## cubic iridium (space group Fm-3m), phosphorus interstitial defect (Pᵢ), under 1 bar of P2, if no compound forms
RPBE on rescaled r2SCAN geometries results
remark: not checked against measurements; the small cell strains the interstitial, raising its energy
log10 of the phosphorus solubility (atoms per host atom) at 100 °C: -37.7
log10 of the phosphorus solubility (atoms per host atom) at 400 °C: -23.2
log10 of the phosphorus solubility (atoms per host atom) at 800 °C: -16.5

## gas-phase dissociative ionization e⁻ + GaEt → Ga + C2H5⁺ + 2 e⁻
CCSD(T)//ωB97X-D3(BJ) results
remark: not checked against measurements
thermochemical threshold at 0 K: 10.52 eV

## adsorbate-free W(110), O atom (bonded to C, and to 2 W of the surface) of intact adsorbed EtCOOH, coverage 0.88 per nm²
r2SCAN ΔSCF on r2SCAN+rVV10 geometries results
remark: its lab check passed, but had no case like this
binding energy of the O 1s photoemission line (zero at the Fermi level, calibrated using one measured line): 531.55 eV

## bare Ru(0001) substrate, ordered monolayer of the sulfonic acid C18H38O3S (R-SO3H → RSO3* + ½ H2, R = octadecyl), 4.54 molecules per nm², 2 per cell
optB88-vdW on rev-vdW-DF2 geometries results
remark: not checked against measurements; noisy by about 0.05 eV
surface work function prior to functionalisation: 5.31 eV

## Sm-doped tetragonal (P42/nmc) HfO₂ with Sm on 18.8% of cation sites and compensating vacancies on 4.69% of O sites, stress-free, one quasi-random Hf26Sm6O61 cell
HSE06 on r2SCAN+rVV10 geometries results
remark: the same calculation in r2SCAN+rVV10 missed its lab check; the polar phase is strongly distorted; the tetragonal cell is distorted, and is tetragonal only on average; nearer to cubic than to tetragonal
energy above the polar orthorhombic phase (Pca2_1): -65.7 meV per formula unit

## cubic tantalum monocarbide (space group Fm-3m), B bound to the Ta vacancy, B next to 3 C, including the vacancy's formation, B taken from B2H6 with release of H2, removed Ta referred to the pure element
RPBE on rescaled r2SCAN geometries results
remark: not checked against measurements
solution energy without ZPE correction: 4.13 eV
ZPE-corrected solution energy (ZPE from r2SCAN): 3.82 eV

## dissociation of adsorbed Ni(CH₂CHCH₂)₂ into Ni(CH₂CHCH₂)(CH₂CHCH)* and H* on Si-terminated NiSi₂(111)
RPBE//rev-vdW-DF2 results
remark: this method puts whole depositions too far uphill
energy of reaction with all species adsorbed separately: 0.18 eV

## the gas-phase dissociative ionization e⁻ + PH2(CF3) → PH(CF3) + H⁺ + 2 e⁻
PBE0-D3(BJ)//ωB97X-D3(BJ) results
remark: not checked against measurements
thermochemical threshold at 0 K: 17.01 eV